zinc-blende SiC, Pt-for-Si substitution (Pt(Si)), 3C polytype, charge -1, spin 3/2, about Td symmetry, nucleus: Pt with 4 C at 2.07 Å, part of the defect and with the most spin
functional: HSE06
remark: transition-metal guests' couplings missed their lab check; much of the isotropic part may be the PAW potential's error; the orbital term is left out, and may be large
smallest-magnitude principal value of the ¹⁹⁵Pt hyperfine tensor: -496 MHz
platinum-195 hyperfine interaction principal value of second-largest magnitude: -496 MHz
platinum-195 hyperfine interaction principal value of largest magnitude: -496 MHz
core-polarisation contribution to the ¹⁹⁵Pt Fermi-contact hyperfine constant: -376 MHz